Simulation summary

r2SCAN+rVV10 predicts that Cs₅IBr₄ [Immm] has an enthalpy of formation of -1.96 eV/atom.
r2SCAN predicts that Na₃Mg₂TaO₆ [C2/m] has an atomisation energy per atom including spin-orbit effects of 5.26 eV/atom.
r2SCAN+U shifted to the HSE06 gap gives Cs2KU2Si4O14 [P2/m] an absorption threshold for vertical transitions at α = 1 μm⁻¹ of 3.14 eV, a computed absorption edge offset above Eg of 0.38 eV, an absorption threshold for vertical transitions at α = 10 μm⁻¹ of 5.80 eV, an α_dir(589 nm) of 0.00 per μm and an ideal solar cell efficiency η (thickness L = 0.5 μm, direct absorption) of 1.4 %.
r2SCAN gives La₂Ni₂In [P4/mbm] a plasma frequency of 3.63 eV, a root-mean-square Fermi velocity of 4.05 ×10⁵ m/s, a ρλ of 15.9 ×10⁻¹⁶ Ω m², a lowest plasma frequency ωp of 3.37 eV, a largest principal plasma frequency of 4.11 eV and a resistivity–mean free path product along the best axis of 13.1 ×10⁻¹⁶ Ω m².